Simulation summary

| Compound | Space group | Functional | Density [g/cm³] | Energy above competing phases [meV/atom] | Cohesive energy [eV/atom] |
|---|---|---|---|---|---|
| Cs2SnI6 (cesium tin(IV) iodide) | Fm-3m | r²SCAN+rVV10 | 4.83 | -33 | 2.58 |